DFT results

Calculations on the (101) surface of Zn2Sn2SbAs3 (space group C2) with r²SCAN+rVV10 yield a surface energy γ of 0.78 J m-2.
Calculations on Hf2AlC MAX phase (space group P63/mmc) with DFT-LDA yield a formation energy from the elements of -0.74 eV per atom.
With r²SCAN, we obtain for NbVInC (space group P6$_3$mc, No. 186) a net spin moment of 0.00 μB per atom.
Calculations on Ga$_2$SnTe (space group I$\bar{4}$2d, No. 122) with r²SCAN+rVV10 yield a κ$_{lat}$ along the a axis at 300 K from the phonon Boltzmann equation in r2SCAN of 9.76 W m-1 K-1, a lattice thermal conductivity along the b axis at 300 K (BTE, r2SCAN) of 9.76 W m-1 K-1, a r2SCAN BTE lattice thermal conductivity along c at 300 K of 8.48 W m-1 K-1, a Λ at κ$_{cum}$/κ$_L$ = 0.5 (r2SCAN phonon BTE, 300 K) of 150.8 nm, a direction-averaged phonon thermal conductivity of the isotopically pure crystal at 300 K from the Boltzmann transport equation with r2SCAN of 9.50 W m-1 K-1 and a τ$_{4ph}$⁻¹/τ$_{tot}$⁻¹ for heat-carrying modes (r2SCAN-BTE, T = 300 K) of 13.1 %.
Calculations on Ca$_3$ZnO$_4$ (space group Cm, No. 8) with HSE yield a theoretical min. direct gap of 3.78 eV, a crystallographic density D$_x$ of 3.38 g cm⁻³ and a ΔE vs. competing phases of 130 meV/atom.
Calculations on the (01$\bar{1}$3) face of TiTa$_6$Nb$_2$ (space group P$\bar{3}$m1, No. 164) with r²SCAN yield a work function φ of 4.74 eV.
With r²SCAN, we obtain for Sr$_3$Ga$_2$P$_4$ (space group C2/c, No. 15) a shear elastic modulus of 32 GPa and an elastic modulus of 79 GPa.
With phonons at Γ and the response to a field (r²SCAN), we obtain for Mg$_2$CdSe$_3$ (space group Cc, No. 9) a total (electronic + ionic) dielectric constant passed to AMSET of 7.6 and an effective polar phonon energy of 32 meV.
Calculations on ZrMn$_6$Sn$_6$ (space group P6/mmm, No. 191) with r²SCAN, for the best-conducting or the mean polarisation (remark: above a zero of ε1 at 0.51 eV that is too damped to count) yield a lowest plasmon energy ħω_p (highest-conductivity or averaged polarization) of 15.32 eV.
With PBE0, we obtain for quicklime (space group Pm$\bar{3}$m, No. 221) an ε$_∞$ of 3.83, a lowest optical phonon frequency ω$_{opt}$(Γ) of 149 cm-1 and a top of the phonon spectrum at Γ with the LO–TO correction applied of 547 cm-1. In the lab, CaO (Fm-3m) shows an electronic permittivity of 3.4 (square of refractive index).
With r²SCAN, we obtain for Mg3Rh4Sb (space group R-3m) a shear elastic modulus of 84 GPa and an elastic modulus of 212 GPa.
With r²SCAN, we obtain for ordered In$_{0.5}$Al$_{0.5}$Sb (space group P$\bar{4}$m2, No. 115) a κ$_{lat}$ along the a axis at 300 K from the phonon Boltzmann equation in r2SCAN of 18.46 W m-1 K-1, a lattice thermal conductivity along the b axis at 300 K (BTE, r2SCAN) of 18.46 W m-1 K-1, a r2SCAN BTE lattice thermal conductivity along c at 300 K of 14.26 W m-1 K-1, a Λ at κ$_{cum}$/κ$_L$ = 0.5 (r2SCAN phonon BTE, 300 K) of 228.1 nm, a direction-averaged phonon thermal conductivity of the isotopically pure crystal at 300 K from the Boltzmann transport equation with r2SCAN of 17.20 W m-1 K-1 and a τ$_{4ph}$⁻¹/τ$_{tot}$⁻¹ for heat-carrying modes (r2SCAN-BTE, T = 300 K) of 15.9 %.
Calculations on the (210) face of K$_3$SiF$_7$ (space group P4/mbm, No. 127) with r²SCAN+rVV10 yield a surface energy γ of 0.41 J m-2.
Calculations on Pb$_2$OF$_2$ (space group P4$_2$/nmc, No. 137) with r²SCAN yield a net spin moment of 0.00 μB per atom.
With HSE, we obtain for CdAl$_4$P$_4$Se (space group R3m, No. 160) a theoretical min. direct gap of 3.09 eV, a crystallographic density D$_x$ of 3.22 g cm⁻³ and a ΔE vs. competing phases of 37 meV/atom.
Calculations on Ti$_3$AlC (space group Pm$\bar{3}$m, No. 221) with G₀W₀@r²SCAN yield a τ$_e$ at 2 eV (G₀W₀) of 2.8 fs, a G0W0 electron inelastic mean free path at 2 eV of 0.5 nm, a G0W0 electron inelastic mean free path at 5 eV of 0.5 nm, a hot-hole lifetime at 2 eV (G0W0) of 6.3 fs and a hole IMFP at 2 eV (G0W0) of 1.1 nm.